According to DFT (PBEsol), Ge2ZrNbO6 [P4/mmm, #123] (remark: doubtful: it includes the strain energy of another functional's geometry) has a formation energy of -1.97 eV per atom.

According to DFT (PBEsol), Ge2TiSiN4 [I-4, #82] has a volume of 13.0 Å³ per atom.

According to optB86b-vdW, B2NP [P-6m2] has a mean electron effective mass of 0.12 electron masses.

At the DFT (PBEsol) level, HfTiB2 [Pmc21] shows a longest distance from Hf to its first shell of neighbours of 2.594 Å.

At the DFT (PBEsol) level, Ru2CuAl6 [C2/m] shows a density of states within about 0.2 eV of the Fermi level of 0.212 states/eV per atom.

At the hybrid DFT (HSE06) level, K2FCl [P4/mmm] shows a calculated smallest direct gap of 6.964 eV.

At the DFT (PBE) level, Ag2Hg [P6/mmm] (on the lattice of Ag2Bi) shows a lowest optical phonon at the zone centre (negative if imaginary) of -40.49 cm⁻¹.

At the DFT (r2SCAN) level, a two-dimensional (2D) nanosheet of WMo3O12 (uniaxially strained in-plane by +0.5%, normal to a shortest lattice vector) shows a transverse strain in the plane of -0.049 %.